Simulation summary

ScBiO2 [#166], on the lattice of LuBiO2; SCAN; near-Fermi-level density of states (DOS, window half-width ≈ 0.2 eV) 0.110 states/eV per atom
LiAg4 [Immm]; r2SCAN meta-GGA; formation energy from the elements -0.08 eV atom⁻¹
Pt3ZrTeSe7 [#156], +3% uniaxial strain along [11-20]; r²SCAN+D3(BJ); a 3.785 Å; c 21.68 Å; density 8.230 g cm⁻³; ⟨d_NN⟩ 2.572 Å; min. Se–1NN distance 2.513 Å; longest Se–neighbour distance in the first coordination sphere 2.711 Å
SrCaN4 [#5]; PET-OMAD-S (machine-learned potential) (remark: without LO-TO splitting); highest Γ-point phonon frequency 1592 cm⁻¹